With r2SCAN, we obtain for a neutral magnesium antisite on the zinc site (Mg_Zn) (site 3 of 4) in CdMgS6Zn4 (P3m1, trigonal) (calculated in a cell of 36 atoms) an average outward displacement of the defect's nearest neighbors of 0.081 Å and a displacement d_max of the most displaced host atom of 0.086 Å. With r2SCAN, we obtain for a neutral As vacancy (site 1 of 6) in In2BAs3 (P3m1) (48-atom cell) an average outward displacement of the defect's nearest neighbors of -0.290 Å and a displacement d_max of the most displaced host atom of 0.603 Å. Calculations on a neutral yttrium monovacancy (V_Y) (next to 2 Al and 4 Cl) in AlCl5Y4 (P-1, triclinic) (calculated in a cell of 30 atoms) with r2SCAN yield an average outward displacement of the defect's nearest neighbors of 0.009 Å and a displacement d_max of the most displaced host atom of 0.570 Å. With r2SCAN, we obtain for a neutral potassium monovacancy (V_K) in BC4KN4 (I41/a, tetragonal) (calculated in a cell of 40 atoms) an average outward displacement of the defect's nearest neighbors of 0.187 Å and a displacement d_max of the most displaced host atom of 0.258 Å. Calculations on a neutral Zr-on-Cr antisite in C15 ZrCr2 (Fd-3m) (24-atom cell) with r2SCAN yield an average outward displacement of the defect's nearest neighbors of 0.131 Å and a displacement d_max of the most displaced host atom of 0.131 Å. Calculations on a neutral sulfur monovacancy (V_S) in La5Pb3S (P63/mcm, hexagonal) (calculated in a cell of 36 atoms) with r2SCAN yield an average outward displacement of the defect's nearest neighbors of -0.002 Å and a displacement d_max of the most displaced host atom of 0.060 Å. With r2SCAN, we obtain for a neutral tantalum monovacancy (V_Ta) (site 4 of 4) in C8Hf3NbTa4 (Cm, monoclinic) (calculated in a cell of 48 atoms) an average outward displacement of the defect's nearest neighbors of 0.045 Å and a displacement d_max of the most displaced host atom of 0.084 Å. Calculations on a neutral selenium monovacancy (V_Se) (next to 2 Cd and 2 Zn) in Cd3Se7Zn4 (R3, rhombohedral) (calculated in a cell of 28 atoms) with HSE06 yield an average outward displacement of the defect's nearest neighbors of -0.141 Å and a displacement d_max of the most displaced host atom of 0.732 Å.